Computed values

diamond (C), substitutional aluminum (Al(C)), charge 0, spin 1/2, about C3v symmetry, nucleus: C with 4 C at 1.50 to 1.56 Å, 1.5 Å from the atom with the most spin, mean of 3 alike by hybrid DFT (HSE06) => A(¹³C) principal value (smallest in magnitude) -4.69 MHz, ¹³C hyperfine tensor eigenvalue with the second-largest absolute value -14.2 MHz, principal ¹³C hyperfine coupling constant of largest magnitude -15.4 MHz, part of the ¹³C hyperfine constant a_iso due to core-electron spin polarization -1.87 MHz
4H-SiC in P63mc, phosphorus–vacancy defect pair (P(Si)–V(Si)), 4H polytype, charge 0, spin 3/2, on the hexagonal site of Si and the quasi-cubic site of Si, about Cs symmetry, nucleus: C with 1 P at 1.75 Å and 2 Si at 1.86 Å, 3.4 Å from the atom with the most spin by hybrid DFT (HSE06) => A(¹³C) principal value (smallest in magnitude) 30.0 MHz, ¹³C hyperfine tensor eigenvalue with the second-largest absolute value 30.5 MHz, principal ¹³C hyperfine coupling constant of largest magnitude 66.0 MHz, part of the ¹³C hyperfine constant a_iso due to core-electron spin polarization -13.6 MHz
β-Si3N4 in P63/m, interstitial C, charge 0, spin 1, about Cs symmetry, nucleus: C with 1 N at 1.40 Å and 3 Si at 1.86 Å, part of the defect, 1.4 Å from the atom with the most spin by hybrid DFT (HSE06) => A(¹³C) principal value (smallest in magnitude) -19.3 MHz, ¹³C hyperfine tensor eigenvalue with the second-largest absolute value -19.6 MHz, principal ¹³C hyperfine coupling constant of largest magnitude -21.0 MHz, part of the ¹³C hyperfine constant a_iso due to core-electron spin polarization -2.97 MHz
Si, carbon–vacancy defect pair (C(Si)–V(Si)), charge +1, spin 1/2, about C3v symmetry, nucleus: C with 3 Si at 1.91 Å, part of the defect and with the most spin by hybrid DFT (HSE06) (remark: sensitive to the k-mesh) => A(¹³C) principal value (smallest in magnitude) 22.6 MHz, ¹³C hyperfine tensor eigenvalue with the second-largest absolute value 22.6 MHz, principal ¹³C hyperfine coupling constant of largest magnitude 170 MHz, part of the ¹³C hyperfine constant a_iso due to core-electron spin polarization -59.0 MHz